compound	space group	system	method	remark	result	expt.
Bi2Sb2STe5	R3m	-	PET-OMat-S+D3(BJ) (machine-learned potential)	-	E_form -0.20 eV per atom	-
Ni₆TaSi	#123	-	MS0	-	density of electronic states g(E) within roughly 0.2 eV on either side of the Fermi level 0.497 states/eV per atom	-
Ni₂RuCdC	#123	-	MACE-MPA-0 (machine-learned potential)	-	E_form 0.13 eV per atom	-
PtNi₃CoGe	#156	in the CoNi₃SiGe lattice	r²SCAN	-	calculated electronic band gap 0.00 eV	-
Ba2Li2STeF2	P4mm	-	TASK	-	50th-percentile optical transition energy 8.121 eV	-
Ag₃Cd	#221	-	PBEsol+D3(BJ)	doubtful: it includes the strain energy of another functional's geometry	E_form -0.02 eV per atom	-
ScPS₂Se₂	#1	-	GGA-PBEsol	-	lowest zone-centre optic mode frequency (negative when imaginary) 58.20 cm-1	-
AgBiS2	P4mm	-	PBEsol+D3(BJ)	doubtful: it relaxed to a cell whose proportions differ from the given one's by over 8%	E_form -0.31 eV per atom	AgBiS2 (phase not stated): formation enthalpy = -0.3073 eV/atom (298 K, EMF)